DFT results

formula & symmetry & system & method & remark & relative energy vs. R3 ordering [meV atom⁻¹] \\
\hline
ordered Al1.5Ga0.5O3 & #148 & R-3 atomic arrangement with 50% mixed pairs & GGA-PBE & doubtful: it includes the strain energy of another functional's geometry & 3.404 \\